According to r2SCAN meta-GGA, Sc4Pd2ZnGa [R-3m] has a bulk modulus of 102 GPa.
According to r²SCAN+U+rVV10, SrMn5Cl12 [C2/m] has a magnetic moment of 0.28 μB/atom.